Calculated properties

formula & symmetry & system & functional & remark & result \\
\hline
scandium tantalate (ScTaO$_4$) & I-4m2 & (1 0 0) face, 5.9 Å thick layer & r2SCAN meta-GGA & - & ionization potential 6.52 eV \\
CdGePAs & R3m & - & DFT (PBE) & doubtful: it includes the strain energy of another functional's geometry & ΔE$_f$ -0.03 eV per atom \\